Calculated properties

Compound  Symmetry  Case  Theory  Remark  Result  measured
cubic hafnia  -  -  revPBE  doubtful: it includes the strain energy of another functional's geometry  energy of formation -3.22 eV/atom  HfO2 (monoclinic, P21/c): formation enthalpy -1140 kJ/mol (298 K)
orthorhombic perovskite BTO  -  -0.75% uniaxial strain along [001]  DFT (PBEsol)  -  lowest optical phonon at the zone centre (negative if imaginary) -115.6 cm⁻¹; mean electronic relative permittivity 6.118; long-wavelength refractive index (mean over directions) 2.474  unstrained BaTiO3 (P4mm): electronic permittivity 5.4; unstrained BaTiO3 (orthorhombic, Amm2): refractive index 2.395 (at 589 nm, least principal value)
monoclinic Fe3 O10 P2  C2/m, No. 12  -1% uniaxial strain along [100]  DFT (PBE)  -  calculated band gap 0.00 eV  -
trigonal Mg3 S7 Se1 Zn5  P3m1, No. 156  -  PBE+D3  doubtful: it includes the strain energy of another functional's geometry  energy of formation -1.08 eV/atom  -
monoclinic Nb1 O4 Ti1  P21, No. 4  on the lattice of YNbO4  DFT (PBE)  -  density of states within about 0.4 eV of the Fermi level 0.500 states/eV per atom  -
low quartz (silica)  -  -  Tersoff (force field)  -  energy relative to the Ima2 structure -5.32 meV/atom  -
rhombohedral La1 Y1  R-3m, No. 166  at 4 GPa  SCAN  -  density of states within about 0.2 eV of the Fermi level 0.907 states/eV per atom  -
orthorhombic Ta3 W5  Pmmm, No. 47  -  DFT (r2SCAN)  -  calculated band gap 0.00 eV  -
tetragonal Ga1 Na1 Se1 Te1  P4/mmm, No. 123  -  PET-OMAD-S (machine-learned potential)  -  energy of formation -0.33 eV/atom  -
Cd5S4Te  R3m  -1.5% uniaxial strain along [0001]  DFT (PBEsol)  -  energy relative to the unstrained cell 1.319 meV/atom; uniaxial stress, positive in tension -0.959 GPa  -
Hf4CN3  C2/m  started as C2/m (form 2)  PET-MAD-S 1.6 (machine-learned potential)  -  energy relative to the C2/m (form 1) structure -4.95 meV/atom  -
tetragonal Fe6 Ni1 Pt1  P4/mmm, No. 123  -1% biaxial strain in the (001) plane  EAM (force field)  doubtful: it relaxed to a cell whose proportions differ from the given one's by over 8%  energy relative to the unstrained cell 1.390 meV/atom; mean in-plane stress, positive in tension -1.906 GPa  -
tetragonal zirconium dioxide  -  -  DFT-LDA  doubtful  hole mass (harmonic mean over directions) 1.166 m_e  -
HfGeSi2O8  Imm2  -1% biaxial strain in the (001) plane  PET-MAD-S 1.6+D3(BJ) (machine-learned potential)  -  volume 9.2 Å³/atom  -
orthorhombic Ge1 Si15  Amm2, No. 38  -2.4% biaxial strain in the (010) plane  PET-OMAD-S (machine-learned potential)  -  energy relative to the unstrained cell 12.70 meV/atom; mean in-plane stress, positive in tension -4.187 GPa  -
A-lanthana  -  -3% biaxial strain in the (0001) plane  PBE0@PBE  doubtful: the step to a band edge, which was taken from another method's bands, may not hold here  calculated band gap 6.38 eV  unstrained La2O3 (P-3m1): band gap 6.0 eV (approximate)
monoclinic Ag1 W3  P2/m, No. 10  -1% uniaxial strain along [010]  DFT (PBEsol)  -  calculated band gap 0.00 eV  -
L12 Fe3Ga  -  +1.5% uniaxial strain along [001]  WC  -  net moment 1.71 μB/atom  -
monoclinic C8 Hf7 Zr1  C2/m, No. 12  at 5 GPa  DFT (PBE)  -  lattice constant a 10.36 Å; lattice constant b 4.633 Å; lattice constant c 9.267 Å; density 12.00 g/cm³; mean distance to the nearest neighbour 2.313 Å; shortest distance from Zr to its first shell of neighbours 2.316 Å  -
hexagonal Co1 Cu6 Pt1  P-6m2, No. 187  -  DFT (PBEsol)  -  volume 11.8 Å³/atom  -
chalcopyrite CuGaS2  I-42d  -  DFT (PBE)  -  mean electron mass 0.14 m_e  electron mass 0.13 m_e (phase-shift-difference)
2H-copper gallium oxide  -  -  AM05  -  lowest optical phonon at the zone centre (negative if imaginary) 42.75 cm⁻¹  -
rhombohedral Ag1 Se1 Te1 Zr1  R3m, No. 160  -  BLYP  doubtful: it includes the strain energy of another functional's geometry  energy of formation -0.56 eV/atom  -
PbSiC2  P3m1  -  DFT-LDA  -  volume 13.4 Å³/atom  -